Computed values

When the product adduct in the gas-phase ligand-exchange reaction of NbH$_{2}$Cl$_{3}$ with AlH$_{3}$ to give NbH$_{3}$Cl$_{2}$ and AlH$_{2}$Cl (singlet) is calculated with PW6B95-D3(BJ)//ωB97X-D3(BJ) (remark: not checked against measurements), the enthalpy at 298 K with respect to the infinitely separated reactants is -154.9 kJ mol⁻¹.